Simulation summary

When perovskite CaTiO3 ((001) film clamped to the lattice of SrMoO3, space group Pmn21, pseudocubic axes a ≤ b) is calculated with LDA (remark: not checked against measurements), the average polar displacement of Ti along a is 0.138 Å, the avg. Ti polar shift ∥ b is 0.138 Å and the average polar displacement of Ti along c is 0.000 Å.

When the anatase polymorph of TiO₂ ((001) layer biaxially strained by +0.5%, I41/amd space group) is calculated with GGA-PBEsol (remark: not checked against measurements), the E(strained) − E(stress-free) is 1.4 meV per formula unit and the mean biaxial stress (negative if compressive) is 1.4 GPa.

When gaseous SiMe3(OAc) (name: (acetato)trimethylsilane) is calculated with ωB97M-V without VV10//ωB97X-D3(BJ) (remark: not checked against measurements), the rotationally averaged electronic polarisability in the static limit is 13.8 Å^3.

When the gas-phase dissociation AlH2Ph⁻ → AlH2⁻ + Ph is calculated with ωB97M-V//ωB97X-D3(BJ) (remark: not checked against measurements), the dissociation energy at 0 K is 3.27 eV.